Ga1 Zn2 (space group Pnma)
functional: r²SCAN
mean Bader charge (Zn): 0.04 e
mean Bader charge (Ga): -0.07 e

C2 F1 K1 O4 Sn1 (space group P2_1/c)
functional: r2SCAN+rVV10
mean Bader charge (K): 0.89 e
mean Bader charge (Sn): 1.51 e
mean Bader charge (C): 1.73 e
mean Bader charge (O): -1.27 e
mean Bader charge (F): -0.79 e

Ag10 Ba1 Y1 (space group Pmmm)
functional: r²SCAN
mean Bader charge (Ba): 1.29 e
mean Bader charge (Y): 1.77 e
mean Bader charge (Ag): -0.31 e

Sr1 Te4 Y2 (space group Pnma)
functional: r2SCAN+rVV10
mean Bader charge (Sr): 1.51 e
mean Bader charge (Y): 1.87 e
mean Bader charge (Te): -1.31 e

As2 Ba2 O9 Te1 (space group P-1)
functional: r²SCAN
mean Bader charge (Ba): 1.69 e
mean Bader charge (As): 2.78 e
mean Bader charge (Te): 2.45 e
mean Bader charge (O): -1.27 e

O1 Pt3 Ti5 (space group P6_3/mcm)
functional: r²SCAN
mean Bader charge (Ti): 1.51 e
mean Bader charge (Pt): -2.04 e
mean Bader charge (O): -1.39 e

As1 Pr1 S1 (space group Pnma)
functional: r²SCAN
mean Bader charge (Pr): 1.86 e
mean Bader charge (As): -0.54 e
mean Bader charge (S): -1.32 e

Ca3Mg7Pd4 (space group C2/m)
functional: r²SCAN
mean Bader charge (Ca): 1.35 e
mean Bader charge (Mg): 1.21 e
mean Bader charge (Pd): -3.13 e

C8H12N8O5 (space group P-1)
functional: r2SCAN+rVV10
mean Bader charge (C): 1.37 e
mean Bader charge (H): 0.50 e
mean Bader charge (O): -1.26 e
mean Bader charge (N): -1.33 e

C10H10AgF6N4PS (space group P2_12_12)
functional: r2SCAN+rVV10
mean Bader charge (F): -0.83 e

Au3 Ge1 La2 Zn4 (space group P-4m2)
functional: r²SCAN
mean Bader charge (La): 1.65 e
mean Bader charge (Au): -1.17 e
mean Bader charge (Zn): 0.18 e
mean Bader charge (Ge): -0.51 e

Co2 In5 Sr1 (space group Immm)
functional: r²SCAN
mean Bader charge (Sr): 1.40 e
mean Bader charge (Co): -0.42 e
mean Bader charge (In): -0.11 e

La2 O1 Sc1 Zn1 (space group P4/mmm)
functional: r²SCAN
mean Bader charge (La): 1.01 e
mean Bader charge (Sc): 0.87 e
mean Bader charge (Zn): -1.38 e
mean Bader charge (O): -1.51 e

ordered LaGa0.5Al1.5 (space group Fmmm)
functional: r²SCAN
mean Bader charge (La): 1.41 e
mean Bader charge (Ga): -1.95 e
mean Bader charge (Al): -0.29 e

ordered Hf0.5Zr0.5Rh2Zn (space group P4/mmm)
functional: r²SCAN
mean Bader charge (Hf): 1.74 e
mean Bader charge (Zr): 1.71 e
mean Bader charge (Rh): -0.98 e
mean Bader charge (Zn): 0.24 e

CrSbO4 (space group Cmmm)
functional: r2SCAN+U
mean Bader charge (Cr): 1.95 e
mean Bader charge (Sb): 3.09 e
mean Bader charge (O): -1.26 e